DFT (PBEsol) predicts that Ni$_{6}$SnGeSe$_{8}$ (Imm2) has a density of states N(E) averaged over approximately E$_{F}$ ± 0.4 eV of 0.803 states/eV per atom, a max. Γ phonon freq. (computed cell) of 254.3 cm^-1 and a formation energy referenced to the Amm2 phases of Ni$_{3}$GeSe$_{4}$ and Ni$_{3}$SnSe$_{4}$ of 2.260 meV atom⁻¹.
MACE-MPA-0 (machine-learned potential) gives Ca$_{2}$Pd$_{4}$Ga$_{3}$Si (P-4m2) (remark: doubtful: it relaxed to a cell whose proportions differ from the given one's by over 8%) a G$_{Hill}$ of 16.66 GPa, a Young's modulus E in the Hill approximation of 46.58 GPa, an elastic stiffness coefficient c$_{11}$ of 97.30 GPa, an elastic stiffness coefficient c$_{12}$ of 50.55 GPa, an elastic stiffness coefficient c$_{13}$ of 76.15 GPa and an elastic stiffness coefficient c$_{33}$ of 104.1 GPa.
DFT (PBEsol) gives Co substituting for Ni (next to 4 Mo and 8 Pt) in MoPt4Ni3 (C2/m) (1 in 12) (remark: doubtful: it relaxed to a cell whose proportions differ from the given one's by over 8%) a density of states N(E) averaged over approximately E$_{F}$ ± 0.4 eV of 1.314 states/eV per atom, a spin polarization P close to the Fermi level of -14.06 %, a total magnetization of the cell of 4.393 μB and a maximum atom-resolved spin moment of 1.140 μB.
DFT (PBEsol) gives hafnium substituting for titanium in Ti$_{2}$PtCuAl$_{2}$ (P-6m2) (1 of 16 replaced) (remark: doubtful) a ΔE$_{sub}$ of 0.0 eV.
HSEsol gives the (010) surface of SrScCuTe3 (P21/m) (8.4 Å film) (remark: doubtful: it includes the strain energy of another functional's geometry) a surface energy σ of 0.6 J m⁻².
DFT (PBEsol) gives the (11-20) surface of YMnC2 (P63/mmc) (8.4 Å film) (remark: doubtful) a net magnetization of 0.3 μB/atom.
DFT (PBEsol) gives a (101)-oriented AuPb$_{3}$ surface (I-42m) (thickness t = 8.0 Å) (remark: doubtful) a density of states N(E) averaged over approximately E$_{F}$ ± 0.2 eV of 0.454 states/eV per atom.
DFT (r2SCAN) predicts that a neutral Li interstitial in Sc5AlN6 (Cmmm) (24-atom cell) has a theoretical largest eigenvalue gap in the neighborhood of the Fermi level of 0.705 eV and a theoretical energy separation between the highest filled and lowest empty states of 0.000 eV.
MS0 predicts that a neutral Ta vacancy in TaNb5As2P4 (P1) (48-atom cell, from the pure elements) (remark: doubtful: it includes the strain energy of another functional's geometry) has an E$_{form}$ of 4.3 eV.
DFT (PBEsol) gives Mn$_{6}$AlGa$_{2}$B$_{6}$ (C2/m) a net magnetization of 0.1 μB/atom.
PET-OMat-S (machine-learned potential) predicts that Ta substituting for Mo (site 2 of 2) in MoN (P63/mmc) (1 in 16) has a ΔE$_{sub}$ of -1.7 eV.
DFT (PBEsol) gives the (010) surface of Sc2Te3 (C2/c) (6.1 Å film) a surface energy σ of 0.5 J m⁻².
vdW-DF-cx predicts that Cd substituting for Pt in L10 NiPt (P4/mmm) (6.25% Cd) (remark: doubtful) has a spin polarization P close to the Fermi level of -30.92 %, a total magnetization of the cell of 13.68 μB and a maximum atom-resolved spin moment of 0.622 μB.
MACE-MPA-0 (machine-learned potential) gives Bi substituting for Te (site 5 of 7) in MgCd5HgTe7 (P1) (1 in 14) a ΔE$_{sub}$ of 1.4 eV.
BEEF-vdW gives the neutral lanthanum self-interstitial in CaLa$_{2}$RuO$_{6}$ (P2$_{1}$/c) (pure-element reservoirs, 40-atom supercell) (remark: doubtful: it includes the strain energy of another functional's geometry) an E$_{form}$ of 2.9 eV.
DFT (PBEsol) predicts that cesium substituting for potassium in KCNSe (P2$_{1}$/c) (1 of 8 replaced) (remark: doubtful: the cell isn't fully relaxed) has a ΔE$_{sub}$ of -0.1 eV.
DFT (PBEsol) gives iridium substituting for platinum (4-fold site) in Ba$_{2}$Pt$_{3}$AuGa$_{4}$ (P-4m2) (1 of 12 replaced) a ΔE$_{sub}$ of 1.0 eV.
DFT (r2SCAN) predicts that a (0001)-oriented PtPd$_{3}$Bi$_{8}$ surface (R-3) (thickness t = 3.9 Å) (remark: doubtful) has an electron work function of 3.9 eV.
hybrid DFT (HSE06) gives a (010)-oriented La$_{3}$Co$_{2}$Ga$_{3}$ surface (C2/m) (thickness t = 6.5 Å) a density of states N(E) averaged over approximately E$_{F}$ ± 0.2 eV of 0.570 states/eV per atom.
DFT (r2SCAN) predicts that HgCd2SSe2 (P1) has a G$_{Hill}$ of 15.21 GPa, a Young's modulus E in the Hill approximation of 41.70 GPa, a Poisson's ratio ν$_{H}$ in the Hill approximation of 0.371, a longitudinal wave speed c$_{L}$ in a polycrystal of 3.481 km s⁻¹, a transverse sound velocity v$_{t}$ of the polycrystalline aggregate of 1.577 km s⁻¹ and a Θ$_{D}$ (elastic) of 174.7 K.
vdW-DF-cx predicts that gallium substituting for aluminum (next to 4 Al, 4 Nb and 4 Ti) in Ti$_{3}$NbMoAl$_{3}$ (P4mm) (1 of 12 replaced) has a density of states N(E) averaged over approximately E$_{F}$ ± 0.4 eV of 0.941 states/eV per atom.
AM05 predicts that palladium substituting for copper (site 2 of 2) in SrCu (P6$_{3}$/mmc) (1 of 16 replaced) has a density of states N(E) averaged over approximately E$_{F}$ ± 0.4 eV of 0.584 states/eV per atom.
rev-vdW-DF2 predicts that CrFeCo2 (C2/m) (remark: doubtful: it includes the strain energy of another functional's geometry) has a formation energy of 0.0 eV atom⁻¹.
DFT (r2SCAN) gives lutetium substituting for ytterbium in YbHg (Pm-3m) (1 of 16 replaced) (remark: doubtful: the average over energy may be far from the value at the Fermi level itself, and can even change the other way) a density of states N(E) averaged over approximately E$_{F}$ ± 0.4 eV of 4.774 states/eV per atom.